{"compound": "tetragonal TaSi5Ge6", "space_group": "#115", "system": "pressure: 2 GPa", "method": "GFN1-xTB (tight binding)", "DOS near EF (about ±0.4 eV) [states/eV per atom]": 0.597}
{"compound": "Cs2Pb2Cl3Br3", "space_group": "Pmmm", "system": "+0.8% uniaxial strain along [010]", "method": "SevenNet-0 (machine-learned potential)", "atomic volume [Å^3/atom]": 41}